Computed values

At the ωB97M-V//r2SCAN+rVV10 level, the reaction O-H* + Hf(NEtMe)4 → O-Hf(NEtMe)3* + HNEtMe (Hf(NEtMe)4 = tetrakis(ethylmethylamido)hafnium) at a full inhibitor layer of butylphosphonic acid (bound by BuPO3H2 + OH* → PC4H10O3* + H2O; 3.3 per nm²), less one molecule per cell, on OH-terminated amorphous HfO2 (6.7 OH nm⁻²) (surface cell area 1.19 nm²) (remark: not checked against measurements; one patch of a glass that a learned potential made) shows a ΔETS (vs. separated reactants) of -1.28 eV, an Ea from the adsorbed state of 0.15 eV, a TS energy on the inhibited surface relative to that on the uninhibited surface, each at its best site of 0.97 eV, an adsorbed-product state energy with respect to the isolated reactants of -1.52 eV and a reaction energy including product desorption, relative to the separated reactants of -1.82 eV.

According to HSE06-D3(BJ)//r2SCAN+rVV10, the reaction O-H* + Ru(tmm)(CO)3 → O-Ru(CO)3(tmm·H)* (Ru(tmm)(CO)3 = tricarbonyl(trimethylenemethane)ruthenium) at a full inhibitor layer of butanethiol (bound by BuSH + OH* → C4H9S* + H2O; 3.1 per nm²), less one molecule per cell, on amorphous Ta2O5 with 4.7 OH per nm² (1.27 nm² cell) (remark: not checked against measurements; an unconfirmed saddle; one patch of a glass that a learned potential made; the slab has a lower form) has a ΔETS (vs. separated reactants) of -0.12 eV, an Ea from the adsorbed state of 0.98 eV and a TS energy on the inhibited surface relative to that on the uninhibited surface, each at its best site of -0.25 eV.

According to rev-vdW-DF2//r2SCAN+rVV10, the reaction [C5H14NSi]* + MoCp2H2 → H* + [C5H14NSi]MoH(C5H5)2* (MoCp2H2 = bis(cyclopentadienyl)dihydridomolybdenum) at a full inhibitor layer of (dimethylamino)trimethylsilane (bound by SiMe3(NMe2) → SiC5H14N* + ½ H2; 2.0 per nm²) on clean W(110) surface (surface cell area 1.48 nm²) (remark: not checked against measurements; a structure isn't fully relaxed; from a constrained structure, not a true saddle) has a ΔETS (vs. separated reactants) of 3.70 eV and an Ea from the adsorbed state of 4.27 eV.

According to r2SCAN+rVV10, the reaction Si-O + HCl → Si-Cl + H-O of one molecule with one Si-O bond in organosilicate glass (SiCOH) with two methyl groups to three Si (modelled as Si27C18O45H54) (at one 1.62 Å bond picked as typical, with the attacked Si bonded to 3 O and 1 C, and the leaving O to 2 Si at an angle of 150° to the bond) (remark: barely checked against measurements; the glass is a bond-switching model; probably about 0.2 eV too low, to judge by coupled cluster on molecules) has an energy of the activated complex relative to the free gas and the bare glass of 1.28 eV and a ΔE‡ relative to the molecule's lowest minimum beside the bond of 1.69 eV.

According to optB88-vdW//r2SCAN+rVV10, the reaction MoCl5 → MoCl4* + Cl* at a full inhibitor layer of aniline (bound by aniline → C6H6N* + H*; 4.5 per nm²) on bare (001) face of TiSi2 in the C54 structure (Strukturbericht notation) (surface cell area 1.57 nm²) (remark: not checked against measurements; from a constrained structure, not a true saddle; its electronic state is in doubt; other bonds change too; the inhibitors move aside, over an unknown barrier; the slab has a lower form; the top may be a constrained point on the way into the layer) has a ΔETS (vs. separated reactants) of 1.60 eV and a TS energy on the inhibited surface relative to that on the uninhibited surface, each at its best site of 8.40 eV.

At the rev-vdW-DF2//r2SCAN+rVV10 level, the reaction MoCl5 → MoCl4* + Cl* at a full inhibitor layer of iodoethane (bound by EtI + H* → C2H5* + HI; 4.5 per nm²), less one molecule per cell, on OH-terminated amorphous Al2O3 (7.2 OH nm⁻²) (surface cell area 1.11 nm²) (remark: not checked against measurements; a higher saddle may lie on the way; an unconfirmed saddle; one patch of a glass that a learned potential made; the slab has a lower form) shows a ΔETS (vs. separated reactants) of -0.17 eV, an Ea from the adsorbed state of 0.44 eV and a TS energy on the inhibited surface relative to that on the uninhibited surface, each at its best site of 1.24 eV.

At the rev-vdW-DF2 on r2SCAN+rVV10 geometries level, the reaction Si-N + H2S → Si-SH + H-N of one molecule with one Si-N bond in a-SiN:H with 20 at.% H (Si44N62H26 model) (lowest of all such bonds tested) (remark: barely checked against measurements; the glass is a bond-switching model; probably about 0.2 eV too low, to judge by coupled cluster on molecules; includes a lasting rearrangement of the glass) shows an energy of the activated complex relative to the free gas and the bare glass of 0.20 eV.

At the optB88-vdW//r2SCAN+rVV10 level, the reaction RuO4 → RuO4* (in which the surface's Si-N bond parts) at a full inhibitor layer of trichloro(propyl)silane (bound by Si(nPr)Cl3 + H* → SiC3H7Cl2* + HCl; 2.6 per nm²), less one molecule per cell, on a-Si3N4 surface bearing 4.3 NH2 groups and 4.3 NH groups per nm² (surface cell area 1.16 nm²) (remark: not checked against measurements; a structure isn't fully relaxed; from a constrained structure, not a true saddle; its edge-sharing tetrahedra may be unusually reactive; its electronic state is in doubt; one patch of a glass that a learned potential made; the slab has a lower form) shows a ΔETS (vs. separated reactants) of 2.94 eV, an Ea from the adsorbed state of 3.56 eV and a TS energy on the inhibited surface relative to that on the uninhibited surface, each at its best site of 2.76 eV.

At the rev-vdW-DF2//r2SCAN+rVV10 level, the reaction [C3H7O]* + Hf(NMe2)4 → NMe2* + [C3H7O]Hf(NMe2)3 (Hf(NMe2)4 = tetrakis(dimethylamido)hafnium) at a full inhibitor layer of isopropanol (bound by iPrOH → C3H7O* + ½ H2; 3.8 per nm²), less one molecule per cell, on bare Ru(0001) (1.57 nm² cell) (remark: not checked against measurements; from a constrained structure, not a true saddle; the top may be a constrained point on the way into the layer) shows a ΔETS (vs. separated reactants) of 0.08 eV.

According to r2SCAN+rVV10, the reaction Si-CH3 + H2 → Si-H + CH4 of one molecule with one Si-CH3 bond in organosilicate glass (SiCOH) with one methyl group to each Si (modelled as Si22C22O33H66) (at one 1.84 Å bond picked as typical, with the attacked Si bonded to 3 O and 1 C, and the leaving C to 3 H and 1 Si at angles of 110°, 111° and 113° to the bond) (remark: barely checked against measurements; the glass is a bond-switching model; other bonds change too; probably about 0.2 eV too low, to judge by coupled cluster on molecules) has an energy of the activated complex relative to the free gas and the bare glass of 3.06 eV and a ΔE‡ relative to the molecule's lowest minimum beside the bond of 3.07 eV.

At the RPBE//r2SCAN+rVV10 level, the reaction Ru(chd)(CO)3 → RuC9H8O3* (in which its Ru-C bond parts; Ru(chd)(CO)3 = tricarbonyl(1,3-cyclohexadiene)ruthenium) on clean Pt(111) surface (surface cell area 1.07 nm²) (remark: r2SCAN+rVV10 missed its lab check on barriers; its electronic state is in doubt; the saddle may be that of another motion) shows a ΔETS (vs. separated reactants) of 0.97 eV.

According to rev-vdW-DF2//r2SCAN+rVV10, the reaction O-[C6H15Si]* + HfCl4 → O-HfCl3* + [C6H15Si]Cl at a full inhibitor layer of butyl(dimethylamino)dimethylsilane (bound by SiMe2(nBu)(NMe2) + H* → SiC6H15* + C2H7N; 2.1 per nm²) on OH-terminated amorphous SiO2 (4.1 OH nm⁻²) (surface cell area 1.45 nm²) (remark: not checked against measurements; one patch of a glass that a learned potential made; the slab has a lower form) has a ΔETS (vs. separated reactants) of 1.39 eV, an Ea from the adsorbed state of 2.01 eV, an adsorbed-product state energy with respect to the isolated reactants of 0.60 eV and a reaction energy including product desorption, relative to the separated reactants of 0.82 eV.